First-principles data

Cs3Ho3US8 (No. 166) | r²SCAN+rVV10 | total magnetization excluding 4f moments 0.00 μB per formula unit
SmTiGe (No. 129) | DFT-r2SCAN | total magnetization excluding 4f moments 1.46 μB per formula unit | μ₀M (excl. 4f moments) 0.26 T | Fermi-level spin polarization in percent (4f moments excluded) 9